Formula; Space group; Case; Method; Remark; Result
Mo2NiRu3; P-6m2, #187; -; MACE-MPA-0 (machine-learned potential); -; volume 14.1 Å³ per atom
Mo3ReS10Ta; Cm, #8; sheet, 1 layer; r2SCAN+D3(BJ); -; energy of formation -0.96 eV per atom
In9Mg2PbZr4; Cm, #8; close pair; r2SCAN+SOC; doubtful: it includes the strain energy of another functional's geometry; interaction energy of the pair (negative for attraction) -0.048 eV
GePt2Sn; Pmmn, #59; -; MS-B86bl; -; density of states within about 0.2 eV of the Fermi level 0.362 states/eV per atom
TiV5; C2/m, #12; -; PET-OMat-S (machine-learned potential); -; lowest optical phonon at the zone centre (negative if imaginary) 136.7 cm⁻¹
Y3NiAl3; P-1; neutral Ni interstitial, 28-atom cell, from the pure elements; MACE-MPA-0 (machine-learned potential); -; defect formation energy -0.07 eV
Ac2Cu2O5; C2/m, #12; (110) face, 7.8 Å film; SG4; -; ionization potential 3.26 eV
BaHfAs2; R-3m; (11-20) surface, 10.0 Å film; HISS+SOC; doubtful: it includes the strain energy of another functional's geometry; surface energy 0.86 J/m²
Ag5Cu; P-3m1, #164; (11-20) face, 8.5 Å film; SevenNet-0 (machine-learned potential); -; surface energy 0.89 J/m²
Al2AsSb; Cm; Bi substituting for Sb (site 1 of 3), 1 in 8; r2SCAN+D3(BJ); doubtful: it includes the strain energy of another functional's geometry; substitution energy 0.58 eV
Ga3Ge2O14Sr3Ta; P321, #150; neutral Sr vacancy defect (VSr), 46-atom cell, from the pure elements; GGA-PBEsol; doubtful: the cell isn't fully relaxed; defect formation energy 10.61 eV
Ba2O4Ta; I4/mmm, #139; neutral Ba vacancy defect (VBa), 35-atom cell, from the pure elements; MACE-MPA-0 (machine-learned potential); -; defect formation energy -0.11 eV
AlFeO6Sr2; P4/mmm, #123; neutral Al vacancy defect (VAl), 40-atom cell; GGA-PBEsol; -; "mean outward shift of the defect site's first shell of neighbours 0.105 Å; largest shift of a host atom 0.166 Å"
Al6NiRu3; Amm2, #38; (010) face, 6.5 Å film; HSE06; doubtful: it includes the strain energy of another functional's geometry; surface energy 2.01 J/m²
manganese antimony telluride; P-1, #2; Cu atom occupying a Mn lattice site (CuMn) (site 2 of 2), 1 in 4; GGA-PBEsol; not the ground state; substitution energy 0.02 eV
Fe5Si4W; P4/mmm, #123; (110) face, 3.8 Å film; HSE06; -; net moment 1.16 μB per atom
AlGaSe4Sr; P4/nbm, #125; -; GGA-PBEsol; without LO-TO splitting; top optical phonon 396 cm⁻¹
Bi2Sb4S2Te7; P3m1; Se substituting for Te (site 5 of 7), 1 in 21; r2SCAN+D3(BJ); doubtful: the cells may differ in a second way, such as a distortion that only some of them made, so their differences needn't come from the stated change; substitution energy -0.38 eV
CaMgP; I4/mmm, #139; Pb atom occupying a Mg lattice site (PbMg), 1 in 10; LDA; doubtful: it includes the strain energy of another functional's geometry; substitution energy 1.26 eV
chalcopyrite CdSnP2; I-42d; W substituting for Sn, 1 in 8; r2SCAN+rVV10; -; calculated gap between filled and empty levels 0.155 eV
C2FeY2; C2/m, #12; -; HSE12s; -; "density of states within about 0.2 eV of the Fermi level 0.328 states/eV per atom; spin polarisation near the Fermi level -29.80 %; largest spin moment on one atom 2.481 μB"
L12 MnNi3; Pm-3m; Sn substituting for Ni, 1 in 24; GGA-PBEsol; doubtful; substitution energy -0.05 eV
CuMg5O6; C2/m, #12; Ag atom occupying a Cu lattice site (AgCu), 1 in 4; r²SCAN; -; "lattice constant a 5.276 Å; lattice constant b 8.842 Å; lattice constant c 5.280 Å; mean distance from the doped site to its 4 nearest neighbours 2.172 Å; change in volume per atom 1.653 %"
Hf2Zr2TaS10; P-3m1; neutral S vacancy (site 2 of 5), 45-atom cell; r²SCAN; -; density of states within about 0.4 eV of the Fermi level 0.181 states/eV per atom